PBEsol predicts that the V_P⁰ defect (site 2 of 5) in Al₆P₅As (P3m1, No. 156) (36-atom supercell) has an average outward displacement of the defect's nearest neighbors of -0.247 Å and a largest displacement of a host atom of 0.532 Å.